DFT results

compound, space group, case, functional, result, observed
La3Ag3Al2, P21/m, -, r2SCAN, density 6.50 g/cm³; energy above competing phases 16 meV/atom; cohesive energy 3.83 eV/atom; states at Fermi level 0.56 per eV per atom, -
Nb3Fe3C, Fd-3m, -, r2SCAN, density 8.01 g/cm³; energy above competing phases 3 meV/atom; cohesive energy 6.11 eV/atom; states at Fermi level 0.50 per eV per atom, -
Nb3As4, Cm, -, r2SCAN+rVV10, density 7.77 g/cm³; energy above competing phases 22 meV/atom; cohesive energy 5.37 eV/atom; states at Fermi level 0.20 per eV per atom, -
Sn3NbTe5, P1, -, r2SCAN+rVV10, density 6.55 g/cm³; energy above competing phases 19 meV/atom; cohesive energy 3.65 eV/atom; states at Fermi level 0.27 per eV per atom, -
ZnBe2Te3, C2, -, r2SCAN+rVV10, density 5.33 g/cm³; energy above competing phases 10 meV/atom; cohesive energy 3.30 eV/atom, -
Sr3Au2O4, P-1, -, r2SCAN, density 6.71 g/cm³; energy above competing phases 202 meV/atom; cohesive energy 4.52 eV/atom, -
Fe3Sb7O14Br2, R3, -, r2SCAN+U+rVV10, density 4.93 g/cm³; energy above competing phases 189 meV/atom, -
Al7C, P3, -, r2SCAN, density 2.77 g/cm³; energy above competing phases 85 meV/atom; cohesive energy 4.07 eV/atom; states at Fermi level 0.27 per eV per atom, -
MgNb2O6, Pbcn, -, r2SCAN, density 4.98 g/cm³; energy above competing phases -57 meV/atom; cohesive energy 6.51 eV/atom, density 4.99 g/cm³ (magnocolumbite)
BiRh2O6, Pnnm, -, r2SCAN, density 8.16 g/cm³; energy above competing phases 86 meV/atom; cohesive energy 4.29 eV/atom; states at Fermi level 0.38 per eV per atom, -
GaSe, Iba2, -, vdW-DF-cx, density 5.50 g/cm³; energy above competing phases 99 meV/atom, GaSe (phase not stated): density 5.03 g/cm³ (298 K)
TbFeSi, I41md, -, r2SCAN, density 7.03 g/cm³; energy above competing phases 161 meV/atom; states at Fermi level 0.64 per eV per atom, -
InSnTe, R-3m, -, r2SCAN, density 5.39 g/cm³; energy above competing phases 14 meV/atom; cohesive energy 2.95 eV/atom, -
Ca3La2As4, Pnma, ISPIN = 1, r2SCAN, density 4.47 g/cm³; cohesive energy 4.33 eV/atom, -
ZrTiCr2Ge2, P21/m, -, r2SCAN, density 6.61 g/cm³; energy above competing phases 48 meV/atom; cohesive energy 4.69 eV/atom; states at Fermi level 0.54 per eV per atom, -
AgHg2AlSe4, I-42m, -, r2SCAN+rVV10, density 6.66 g/cm³; energy above competing phases 17 meV/atom; cohesive energy 2.87 eV/atom, -